Calculated properties

Formula, Space group, System, Theory, Remark, Isotropic hyperfine parameter a(⁶⁹Ga) [MHz], Dipolar hyperfine coupling T(⁶⁹Ga) (A∥ = A_iso + 2T) [MHz]
zinc blende GaAs, -, "N–S complex (N_As–S_As), charge 0, spin 1/2, about Cs symmetry, nucleus: Ga with 4 As at 2.45 to 2.47 Å, 4.36 Å from the atom with the most spin, mean of 2 alike", r2SCAN on HSE06 geometries, this charge is never the stable one; probably depends on the cell's size; the isotropic part lacks core polarization; in a test radical the isotropic part was over 25% off the all-electron value, 86.1, 2.70
beta-Ga₂O₃, -, "substitutional Ir on the Ga site (Ir_Ga), charge +2, spin 1, on the Ga site with 6 O at a mean 2.00 Å, about Cs symmetry, nucleus: Ga with 6 O at 1.90 to 2.21 Å, 3.17 Å from the atom with the most spin, mean of 2 alike", DD-PBE0 on HSE06 geometries, the isotropic part lacks core polarization, 14.0, 1.51
wurtzite GaN, P6₃mc, "Fe–Mg complex (Fe_Ga–Mg_Ga), charge -1, spin 5/2, about Cs symmetry, nucleus: Ga with 4 N at 1.94 to 1.95 Å, 3.19 Å from the atom with the most spin, mean of 2 alike", r2SCAN on HSE06 geometries, the isotropic part lacks core polarization; in a test radical the isotropic part was over 25% off the all-electron value, 7.73, 0.94